Simulation summary

crystal; symmetry; case; method; remark; quadrupole coupling eQVzz/h of ²⁷Al [MHz]; net spin on the atom (in its Voronoi cell) [electrons]
theta-aluminum(III) oxide; -; H–vacancy defect pair (Hᵢ–V_Al), charge 0, spin 1, on the Al site with 4 O at a mean 1.77 Å, about C1 symmetry, nucleus: Al with 6 O at 1.81 to 1.97 Å, part of the defect, 3.53 Å from the atom with the most spin; PBEsol on HSE06 geometries; -; 5.74; -0.006
wurtzite aluminium nitride; P6₃mc, hexagonal; Zr–Ti defect pair (ZrAl–TiAl), charge -1, spin 1/2, about Cs symmetry, nucleus: Al with 4 N at 1.87 to 1.88 Å, 2.83 Å from the atom with the most spin, mean of 2 alike; DD-PBE0 on HSE06 geometries; the ground state is unsure; -3.22; 0.044